With DFT-r2SCAN, we obtain for HfGe2Si3N8 (R-3m) a directional harmonic mean hole mass ⟨1/m_h*⟩⁻¹ of 0.504 m₀.
With MACE-MPA-0 (machine-learned potential), we obtain for Zr2RuSi2 (Immm) a B_0 of 164 GPa.
With PET-OMAD-S (machine-learned potential), we obtain for Sb3AlAs4 (P3m1) (remark: without LO-TO splitting) a top zone-centre optical mode of 385 1/cm.
With DFT-HSE06, we obtain for SnW4S3Se7 (P3m1) a calculated energy gap of 0.00 eV.
Calculations on CaZnSSe (P-4m2) with PET-OMat-S (machine-learned potential) yield a minimum optical phonon frequency ω_min at the Γ point (imaginary modes negative) of 23.66 1/cm.
With PET-OMAD-S (machine-learned potential), we obtain for Zr2InN (R3m) an E_f of -1.23 eV/atom.
With DFT-HSE06, we obtain for SrHfP2 (R-3m) an E_f of -1.35 eV/atom.
With DFT-PBEsol, we obtain for VTiWSi6 (P2) (lattice parameters set to ZrTiWSi6 values) a calculated energy gap of 0.00 eV.
Calculations on ZnSc2ZrN4 (I-4) with SevenNet-0+D3(BJ) (machine-learned potential) yield a minimum optical phonon frequency ω_min at the Γ point (imaginary modes negative) of 155.2 1/cm.
With DFT-PBEsol, we obtain for Ga2STe2 (Imm2) (external pressure of 4 GPa) (remark: doubtful) a static dielectric constant of 14.5.
With DFT-HSE06, we obtain for MgGa2HfO6 (R3) (uniaxially strained by +2.4% along [11-20]) a calculated energy gap of 5.32 eV.
With DFT-r2SCAN, we obtain for ordered Zr0.5Ti1.5C (Pm) an average distance from the Zr site to its 3 nearest neighbors of 2.286 Å.